With PBEsol, we obtain for substitutional tin on the aluminum site (SnAl) in tetragonal YAlN<sub>2</sub> (space group P-4m2, No. 115) (1-in-8 replacement) a substitutional energy of 2.9 eV. With r2SCAN+D3(BJ)-ATM, we obtain for substitutional tantalum on the zirconium site (TaZr) (next to 1 B and 5 N) in tetragonal Zr<sub>5</sub>BN<sub>4</sub> (space group I4/m, No. 87) (1-in-15 replacement) a substitutional energy of 1.5 eV. With MACE-MPA-0 (machine-learned potential), we obtain for Al substituting for V (site 2 of 2) in TaV2SnS8 (space group P2/m) (1 in 4) (remark: doubtful: it includes the strain energy of another functional's geometry) a substitutional energy of -0.1 eV. With MACE-MPA-0 (machine-learned potential), we obtain for substitutional tantalum on the titanium site (TaTi) (site 1 of 4) in orthorhombic Ti<sub>5</sub>Mo<sub>3</sub> (space group Pmm2, No. 25) (1-in-20 replacement) a substitutional energy of -0.2 eV. With PBEsol, we obtain for Sn substituting for Al (site 1 of 3) in Cu4ZnAl3 (space group Pmma) (1 in 12) (remark: doubtful) a substitutional energy of 1.3 eV. Calculations on substitutional rhenium on the gallium site (ReGa) in chalcopyrite AgGaSe<sub>2</sub> (1-in-8 replacement) with r2SCAN+D3(BJ) (remark: doubtful: it includes the strain energy of another functional's geometry) yield a substitutional energy of 3.6 eV. Calculations on substitutional nickel on the iron site (NiFe) in langasite-type Sr<sub>3</sub>Fe<sub>3</sub>Si<sub>2</sub>SbO<sub>14</sub> (1-in-6 replacement) with BEEF-vdW (remark: not the ground state; doubtful: it includes the strain energy of another functional's geometry) yield a substitutional energy of 2.0 eV. Calculations on substitutional zinc on the lead site (ZnPb) in clausthalite (PbSe) (1-in-16 replacement) with optB88-vdW (remark: doubtful: it includes the strain energy of another functional's geometry) yield a substitutional energy of 0.8 eV. Calculations on substitutional zinc on the aluminum site (ZnAl) (site 5 of 5) in monoclinic Al<sub>5</sub>P<sub>4</sub>Sb (space group Cm, No. 8) (1-in-25 replacement) with HSE06 (remark: doubtful: it includes the strain energy of another functional's geometry) yield a substitutional energy of 0.9 eV. Calculations on substitutional zirconium on the vanadium site (Zr<sub>V</sub>) in trigonal CV<sub>2</sub> (space group P-3m1, No. 164) (1-in-18 replacement) with PBEsol yield a substitutional energy of 0.9 eV. Calculations on substitutional phosphorus on the nitrogen site (PN) (next to 2 Al, 3 In and 1 Sc) in monoclinic Sc<sub>2</sub>In<sub>3</sub>AlN<sub>6</sub> (space group P2/m, No. 10) (1-in-12 replacement) with r2SCAN yield a substitutional energy of 2.3 eV. With MACE-MPA-0 (machine-learned potential), we obtain for substitutional gold on the platinum site (AuPt) in orthorhombic LaPtPdGa<sub>2</sub> (space group Cmme, No. 67) (1-in-6 replacement) (remark: doubtful) a substitutional energy of 0.9 eV.